First-principles data

| Compound | Space group | System | Functional | Remark | Calculated VBM–CBM gap [eV] |
|---|---|---|---|---|---|
| CaIn2SnO6 | R3 | +1.5% biaxial strain in the (10-10) plane | HSE | - | 3.22 |
| ordered GeSe0.5Te0.5 | R3m | - | LDA | doubtful: the gap is so narrow that the bands may be crossed or inverted | 0.12 |
| SiSeS | I212121 | - | HSE | - | 3.56 |
| Cs2Cd2SPo2 | C2/m | - | B1WC | - | 1.79 |
| ordered ZnSe0.6S0.2Te0.2 | Cm | +1% equibiaxial strain in (001) | GW (G0W0 from HSE06) | - | 2.57 |
| Sn4SSe7 | P3m1 | - | HSE06+D3(BJ) | - | 1.31 |
| Rb3NbSeTe3 | R3m | +1.2% equibiaxial strain in (0001) | B1WC | - | 2.10 |
| TiSi2C3 | P3m1 | - | HSE | - | 1.99 |